DFT results

amorphous InGaZnO4 of low density (5.24 g/cm³), O atom (bonded to 1 In and 2 Ga; 2.69 Å from the defect) at an O vacancy (charge 0; the missing O was bonded to 2 Ga and 1 Zn; nearest metals Ga at 1.6 Å, Ga at 1.7 Å, Zn at 2.6 Å, Ga at 3.3 Å and Zn at 3.5 Å) by r2SCAN (remark: such values missed their lab check; a learned potential made the glass) => C_Q(¹⁷O) 5.96 MHz, η (EFG) 0.36